Simulation summary

La2SnO (P21/c), (100) surface plane by r²SCAN => γ_surf 0.6 J/m²
Ta4RePt2 (P21/m), (010) surface plane by r²SCAN => γ_surf 2.4 J/m²
melilite-type Y2Be2SiO7, (201) surface plane by r²SCAN => γ_surf 1.5 J/m²
Rb2Cl (P-3m1), (0001) surface plane by r2SCAN+rVV10 => γ_surf 0.2 J/m²
MnCoGe2 (P21), (101) surface plane by r²SCAN => γ_surf 0.8 J/m²
Cs8PdI6 (I4/mmm), (211) surface plane by r2SCAN+rVV10 => γ_surf 0.2 J/m²
Mg12Zn7Al2 (Cmmm), (023) surface by r²SCAN => γ_surf 0.8 J/m²
ZrAu (P4mm), (110) surface plane by r²SCAN => γ_surf 1.5 J/m²
Sc17TaMo2TcO36 (P1), (001) surface plane by r²SCAN => γ_surf 0.8 J/m²
ZrZn3 (P63/mmc), (21-30) surface plane by r²SCAN => γ_surf 1.5 J/m²
K3La2Cd4As3Se4 (P-3m1), (01-15) surface plane by r²SCAN => γ_surf 0.4 J/m²
Ta3Ir4Al2Sb3 (P-42m), (221) surface plane by r2SCAN+rVV10 (remark: may be polar) => γ_surf 2.1 J/m²
Na2AgZn2TaO6 (C2/m), (131) surface by r²SCAN => γ_surf 0.7 J/m²
Li3Ti3Nb5Co8Si8 (Amm2), (021) surface plane, spin-paired calculation by r²SCAN (remark: may be polar) => γ_surf 2.2 J/m²
K5NaLiAl3Ge2O12 (P1), (011) surface by r²SCAN => γ_surf 0.9 J/m²
ZrNi4As2 (P42/mnm), (221) surface plane, spin-paired calculation by LDA => γ_surf 1.8 J/m²